First-principles data

Within r²SCAN+rVV10, one Ne atom in amorphous SiO2 (at one cell's lowest site, centred 3.07 Å from the nearest atom of the undisturbed glass, closest contact Ne to O 3.09 Å, at rest) (remark: a learned potential made the glass) is found to have a highest harmonic frequency from the guest-only partial Hessian of 60 cm⁻¹, a 2nd highest harmonic normal-mode frequency of the gas species with the glass network fixed of 40 cm⁻¹ and a 3rd highest harmonic frequency from the guest-only partial Hessian of 30 cm⁻¹.
One Cl2 molecule in amorphous SiOC (9 at.% C, no H, modeled as Si42C10O64) (at one cell's bottleneck, in a ring of 10 Si, 1 C and 9 O atoms, centred 2.39 Å from the nearest atom of the undisturbed glass, closest contact Cl to O 2.62 Å, at the transition state) was studied in r²SCAN+rVV10 (remark: the glass is a bond-switching model; for the intact gas, which may also react with the glass), where its highest harmonic frequency from the guest-only partial Hessian equals 540 cm⁻¹, its 2nd highest harmonic normal-mode frequency of the gas species with the glass network fixed equals 270 cm⁻¹, its 3rd highest harmonic frequency from the guest-only partial Hessian equals 160 cm⁻¹, its guest harm. vib. freq. (4th highest, glass fixed) equals 140 cm⁻¹ and its guest harm. vib. freq. (5th highest, glass fixed) equals 50 cm⁻¹.
One He atom in a-Nb2O5 (at one cell's lowest site, centred 3.05 Å from the nearest atom of the undisturbed glass, closest contact He to O 3.06 Å, at rest) was studied in r²SCAN+rVV10 (remark: a learned potential made the glass), where its highest harmonic frequency from the guest-only partial Hessian equals 110 cm⁻¹, its 2nd highest harmonic normal-mode frequency of the gas species with the glass network fixed equals 80 cm⁻¹ and its 3rd highest harmonic frequency from the guest-only partial Hessian equals 70 cm⁻¹.
Within r²SCAN+rVV10, one triplet O2 molecule in organosilicate glass (SiCOH) in porous form (methyl:Si = 2:3, cell formula Si27C18O45H54) (at one cell's bottleneck, centred 2.79 Å from the nearest atom of the undisturbed glass, closest contact O to H 2.81 Å, at the transition state) (remark: the glass is a bond-switching model; the search can miss sites where the gas takes an electron or reacts; the top is approximate, as no saddle converged) is found to have a highest harmonic frequency from the guest-only partial Hessian of 1640 cm⁻¹, a 2nd highest harmonic normal-mode frequency of the gas species with the glass network fixed of 50 cm⁻¹ and a 3rd highest harmonic frequency from the guest-only partial Hessian of 40 cm⁻¹.
Within r²SCAN+rVV10, one Ne atom in a-AlN (at one cell's lowest site, centred 2.26 Å from the nearest atom of the undisturbed glass, closest contact Ne to N 2.39 Å, at rest) (remark: a learned potential made the glass) is found to have a highest harmonic frequency from the guest-only partial Hessian of 330 cm⁻¹, a 2nd highest harmonic normal-mode frequency of the gas species with the glass network fixed of 190 cm⁻¹ and a 3rd highest harmonic frequency from the guest-only partial Hessian of 170 cm⁻¹.
Within r²SCAN+rVV10, one Kr atom in SiO2 (amorphous, Si:OH = 6:1, model formula Si36O75H6) (at one cell's bottleneck, centred 0.87 Å from the nearest atom of the undisturbed glass, closest contact Kr to H 2.74 Å, at the transition state) (remark: the glass is a bond-switching model) is found to have a highest harmonic frequency from the guest-only partial Hessian of 140 cm⁻¹ and a 2nd highest harmonic normal-mode frequency of the gas species with the glass network fixed of 60 cm⁻¹.
One NH3 molecule in organosilica glass (SiCOH) with equimolar CH3 and Si (model composition Si22C22O33H66) (at one cell's bottleneck, centred 2.1 Å from the nearest atom of the undisturbed glass, closest contact H to H 2.14 Å, at the transition state) was studied in r²SCAN+rVV10 (remark: the glass is a bond-switching model; the gas only turns or shifts at the saddle; one of the path's saddles is unconfirmed, so the barrier may be too low; a lower path may be missing), where its guest harm. vib. freq. (7th highest, glass fixed) equals 400 cm⁻¹, its guest harm. vib. freq. (8th highest, glass fixed) equals 300 cm⁻¹, its guest harm. vib. freq. (9th highest, glass fixed) equals 230 cm⁻¹, its guest harm. vib. freq. (10th highest, glass fixed) equals 170 cm⁻¹ and its guest harm. vib. freq. (11th highest, glass fixed) equals 140 cm⁻¹.
Within r²SCAN+rVV10, one Xe atom in FSG (SiOF) with 7 at.% F (modeled as Si36F8O68) (at one cell's bottleneck, in a ring of 7 Si and 7 O atoms, centred 2.47 Å from the nearest atom of the undisturbed glass, closest contact Xe to O 2.94 Å, at the transition state) (remark: the glass is a bond-switching model) is found to have a highest harmonic frequency from the guest-only partial Hessian of 140 cm⁻¹ and a 2nd highest harmonic normal-mode frequency of the gas species with the glass network fixed of 110 cm⁻¹.
One H2O molecule in non-crystalline SiCN hydrogenated to 21 at.% H (cell formula Si46N32C26H28) (at one cell's bottleneck, in a ring of 9 Si, 4 C and 5 N atoms, centred 1.42 Å from the nearest atom of the undisturbed glass, closest contact H to H 1.71 Å, at the transition state) was studied in r²SCAN+rVV10 (remark: the glass is a bond-switching model; for the intact gas, which may also react with the glass), where its guest harm. vib. freq. (7th highest, glass fixed) equals 320 cm⁻¹ and its guest harm. vib. freq. (8th highest, glass fixed) equals 240 cm⁻¹.
Within r²SCAN+rVV10, one CO2 molecule in amorphous SiBCN with 8% H (modelled as Si28B24N54C8H10) (at one cell's lowest site, centred 2.78 Å from the nearest atom of the undisturbed glass, closest contact O to H 2.20 Å, at rest) (remark: the glass is a bond-switching model; for the intact gas, which may also react with the glass) is found to have a guest harm. vib. freq. (7th highest, glass fixed) of 120 cm⁻¹, a guest harm. vib. freq. (8th highest, glass fixed) of 80 cm⁻¹ and a guest harm. vib. freq. (9th highest, glass fixed) of 70 cm⁻¹.
One NH3 molecule in trigonally bonded (sp²) a-BN (at one cell's bottleneck, in a ring of 6 B and 6 N atoms, centred 1.88 Å from the nearest atom of the undisturbed glass, closest contact H to N 1.82 Å, at the transition state) was studied in r²SCAN+rVV10 (remark: the glass is a bond-switching model; for the intact gas, which may also react with the glass; a lower path may be missing), where its highest harmonic frequency from the guest-only partial Hessian equals 3640 cm⁻¹, its 2nd highest harmonic normal-mode frequency of the gas species with the glass network fixed equals 3590 cm⁻¹, its 3rd highest harmonic frequency from the guest-only partial Hessian equals 3450 cm⁻¹, its guest harm. vib. freq. (4th highest, glass fixed) equals 1680 cm⁻¹, its guest harm. vib. freq. (5th highest, glass fixed) equals 1570 cm⁻¹ and its guest harm. vib. freq. (6th highest, glass fixed) equals 1120 cm⁻¹.
Within r²SCAN+rVV10, one triplet O2 molecule in a-Al2SiO5 (at one cell's lowest site, centred 2.39 Å from the nearest atom of the undisturbed glass, closest contact O to O 2.55 Å, at rest) (remark: a learned potential made the glass; the search can miss sites where the gas takes an electron or reacts) is found to have a highest harmonic frequency from the guest-only partial Hessian of 1590 cm⁻¹, a 2nd highest harmonic normal-mode frequency of the gas species with the glass network fixed of 250 cm⁻¹, a 3rd highest harmonic frequency from the guest-only partial Hessian of 200 cm⁻¹, a guest harm. vib. freq. (4th highest, glass fixed) of 200 cm⁻¹, a guest harm. vib. freq. (5th highest, glass fixed) of 160 cm⁻¹ and a guest harm. vib. freq. (6th highest, glass fixed) of 100 cm⁻¹.
One NH3 molecule in borophosphosilicate glass (Si28B6P4O75, B:P:Si = 3:2:14) (at one cell's bottleneck, in a ring of 8 Si, 3 B, 1 P and 12 O atoms, centred 2.08 Å from the nearest atom of the undisturbed glass, closest contact H to O 1.91 Å, at the transition state) was studied in r²SCAN+rVV10 (remark: the glass is a bond-switching model; a lower path may be missing), where its highest harmonic frequency from the guest-only partial Hessian equals 3550 cm⁻¹, its 2nd highest harmonic normal-mode frequency of the gas species with the glass network fixed equals 3480 cm⁻¹, its 3rd highest harmonic frequency from the guest-only partial Hessian equals 3410 cm⁻¹, its guest harm. vib. freq. (4th highest, glass fixed) equals 1660 cm⁻¹, its guest harm. vib. freq. (5th highest, glass fixed) equals 1640 cm⁻¹ and its guest harm. vib. freq. (6th highest, glass fixed) equals 1290 cm⁻¹.
Within r²SCAN+rVV10, one H2O molecule in hydrogenated a-C containing 36 atom % H (C96H54 supercell) (at one cell's lowest site, centred 2.38 Å from the nearest atom of the undisturbed glass, closest contact H to H 2.19 Å, at rest) (remark: the glass is a bond-switching model; for the intact gas, which may also react with the glass) is found to have a highest harmonic frequency from the guest-only partial Hessian of 3780 cm⁻¹, a 2nd highest harmonic normal-mode frequency of the gas species with the glass network fixed of 3620 cm⁻¹, a 3rd highest harmonic frequency from the guest-only partial Hessian of 1600 cm⁻¹, a guest harm. vib. freq. (4th highest, glass fixed) of 530 cm⁻¹, a guest harm. vib. freq. (5th highest, glass fixed) of 370 cm⁻¹ and a guest harm. vib. freq. (6th highest, glass fixed) of 190 cm⁻¹.
Within r²SCAN+rVV10, one Ne atom in phosphosilicate glass with one P to eight Si (modelled as Si32P4O74) (at one cell's bottleneck, in a ring of 9 Si, 1 P and 10 O atoms, centred 2.15 Å from the nearest atom of the undisturbed glass, closest contact Ne to O 2.46 Å, at the transition state) (remark: the glass is a bond-switching model) is found to have a highest harmonic frequency from the guest-only partial Hessian of 260 cm⁻¹ and a 2nd highest harmonic normal-mode frequency of the gas species with the glass network fixed of 120 cm⁻¹.
One HCl molecule in CH2-bridged OSG (SiCOH) with CH2 at 25% of the bridging sites (modeled as Si32C16O48H32) (at one cell's lowest site, centred 2.99 Å from the nearest atom of the undisturbed glass, closest contact H to O 1.77 Å, at rest) was studied in r²SCAN+rVV10 (remark: the glass is a bond-switching model), where its highest harmonic frequency from the guest-only partial Hessian equals 2470 cm⁻¹, its 2nd highest harmonic normal-mode frequency of the gas species with the glass network fixed equals 610 cm⁻¹, its 3rd highest harmonic frequency from the guest-only partial Hessian equals 490 cm⁻¹, its guest harm. vib. freq. (4th highest, glass fixed) equals 110 cm⁻¹, its guest harm. vib. freq. (5th highest, glass fixed) equals 40 cm⁻¹ and its guest harm. vib. freq. (6th highest, glass fixed) equals 30 cm⁻¹.
Within r²SCAN+rVV10, one H2O molecule in a-Ta2O5 (at one cell's lowest site, centred 2.19 Å from the nearest atom of the undisturbed glass, closest contact H to O 2.04 Å, at rest) (remark: a learned potential made the glass; for the intact gas, which may also react with the glass) is found to have a highest harmonic frequency from the guest-only partial Hessian of 3580 cm⁻¹, a 2nd highest harmonic normal-mode frequency of the gas species with the glass network fixed of 3510 cm⁻¹, a 3rd highest harmonic frequency from the guest-only partial Hessian of 1580 cm⁻¹, a guest harm. vib. freq. (4th highest, glass fixed) of 730 cm⁻¹, a guest harm. vib. freq. (5th highest, glass fixed) of 710 cm⁻¹ and a guest harm. vib. freq. (6th highest, glass fixed) of 460 cm⁻¹.
One CO2 molecule in amorphous SiOCN with 11% H (modelled as Si40O40N18C10H14) (at one cell's lowest site, centred 3.1 Å from the nearest atom of the undisturbed glass, closest contact O to H 2.70 Å, at rest) was studied in r²SCAN+rVV10 (remark: the glass is a bond-switching model; for the intact gas, which may also react with the glass), where its highest harmonic frequency from the guest-only partial Hessian equals 2410 cm⁻¹, its 2nd highest harmonic normal-mode frequency of the gas species with the glass network fixed equals 1350 cm⁻¹, its 3rd highest harmonic frequency from the guest-only partial Hessian equals 640 cm⁻¹, its guest harm. vib. freq. (4th highest, glass fixed) equals 640 cm⁻¹, its guest harm. vib. freq. (5th highest, glass fixed) equals 90 cm⁻¹ and its guest harm. vib. freq. (6th highest, glass fixed) equals 80 cm⁻¹.
Within r²SCAN+rVV10, one N2 molecule in hydrogenated amorphous silicon, with 10% H (modelled as H12Si108) (at one cell's bottleneck, in a ring of 11 Si atoms, centred 1.28 Å from the nearest atom of the undisturbed glass, closest contact N to H 2.22 Å, at the transition state) (remark: a learned potential made the glass; for the intact gas, which may also react with the glass; the gas is partly an ion, which semilocal DFT favours) is found to have a highest harmonic frequency from the guest-only partial Hessian of 2230 cm⁻¹, a 2nd highest harmonic normal-mode frequency of the gas species with the glass network fixed of 320 cm⁻¹, a 3rd highest harmonic frequency from the guest-only partial Hessian of 300 cm⁻¹, a guest harm. vib. freq. (4th highest, glass fixed) of 250 cm⁻¹ and a guest harm. vib. freq. (5th highest, glass fixed) of 170 cm⁻¹.
Within r²SCAN+rVV10, one H2 molecule in a-InGaZnO4 (at one cell's lowest site, centred 2.04 Å from the nearest atom of the undisturbed glass, closest contact H to O 1.99 Å, at rest) (remark: a learned potential made the glass; bonds of the glass change; for the intact gas, which may also react with the glass) is found to have a highest harmonic frequency from the guest-only partial Hessian of 3980 cm⁻¹, a 2nd highest harmonic normal-mode frequency of the gas species with the glass network fixed of 910 cm⁻¹, a 3rd highest harmonic frequency from the guest-only partial Hessian of 730 cm⁻¹, a guest harm. vib. freq. (4th highest, glass fixed) of 680 cm⁻¹, a guest harm. vib. freq. (5th highest, glass fixed) of 540 cm⁻¹ and a guest harm. vib. freq. (6th highest, glass fixed) of 330 cm⁻¹.
Within r²SCAN+rVV10, one Cl2 molecule in a-Si4O5N2 (at one cell's bottleneck, in a ring of 8 Si, 3 N and 5 O atoms, centred 2.13 Å from the nearest atom of the undisturbed glass, closest contact Cl to O 2.57 Å, at the transition state) (remark: a learned potential made the glass; for the intact gas, which may also react with the glass) is found to have a highest harmonic frequency from the guest-only partial Hessian of 550 cm⁻¹, a 2nd highest harmonic normal-mode frequency of the gas species with the glass network fixed of 300 cm⁻¹, a 3rd highest harmonic frequency from the guest-only partial Hessian of 290 cm⁻¹, a guest harm. vib. freq. (4th highest, glass fixed) of 210 cm⁻¹ and a guest harm. vib. freq. (5th highest, glass fixed) of 120 cm⁻¹.